Simulation summary

Q: What does RPA@r2SCAN give for RbCo2P2 (space group I4/mmm, no. 139) (remark: doubtful: it includes the strain energy of another functional's geometry)?
A: The energy of formation is -0.49 eV/atom.

Q: What does DFT (LDA) give for W2VSi2Ge (space group Cmmm, no. 65) (remark: doubtful: it includes the strain energy of another functional's geometry)?
A: The energy of formation is 0.07 eV/atom.

Task: estimate the DFT-PBEsol result for Sr2Ir3Au (space group R-3m, no. 166).
Answer: energy of formation -0.28 eV/atom

Task: estimate the SOGGA11 result for Co2Ni4Pt3 (space group C2/m, no. 12).
Answer: energy of formation -0.08 eV/atom